NbOSe, sheet by PW91 (remark: doubtful) -> work function φ 5.32 eV
hafnium tin selenide HfSnSe₄, 2D sheet, +2% uniaxial strain along the shortest lattice vector by optB86b-vdW -> work function φ 6.11 eV
CoVS₂Br₂, 2D sheet by LDA (remark: doubtful) -> work function φ 5.11 eV
manganese bismuth gallium telluride MnBiGaTe₄, 2D sheet by GGA-PBE (remark: doubtful) -> work function φ 4.91 eV
MoReTe4, sheet by GGA-PBEsol -> work function φ 4.45 eV
CrTaSe4, sheet by GGA-PBEsol -> work function φ 5.04 eV
niobium tin selenide NbSnSe₄, 2D sheet, in the unit cell of NbSnS₄ by GGA-PBE -> work function φ 5.22 eV
Zr₂VS₄Se₂, 2D sheet by GGA-PBE -> work function φ 5.76 eV